{"formula": "Zn3In2S6", "sg": "No. 156", "xc": "r2SCAN+rVV10", "shear modulus [GPa]": 26, "Young's modulus [GPa]": 68}
{"formula": "AgAl7W12O48", "sg": "P1", "xc": "r2SCAN", "remark": "the magnetic order is undecided", "magnetic moment [μB per atom]": 0.03}
{"formula": "TlSc3N2", "sg": "No. 194", "case": "(10-11) surface plane", "xc": "r2SCAN+rVV10", "surface energy [J/m²]": 1.68}
{"formula": "Ca16Cr15WO48", "sg": "No. 2", "xc": "r2SCAN+U", "bulk modulus [GPa]": 191}
{"formula": "wurtzite GaP", "xc": "r2SCAN", "formation energy [eV per atom]": -0.52, "observed": "GaP (zincblende, F-43m): formation enthalpy = -102.5 kJ/mol, or -0.5312 eV/atom (300 K)"}
{"formula": "Pd2TiIn", "sg": "No. 225", "xc": "r2SCAN+rVV10", "bulk modulus [GPa]": 165}
{"formula": "PdGa8Ge3Br32", "sg": "No. 12", "xc": "HSE06+D3", "formation energy [eV per atom]": -0.80}
{"formula": "CsNdO2", "sg": "No. 194", "xc": "r2SCAN", "formation energy [eV per atom]": -2.77}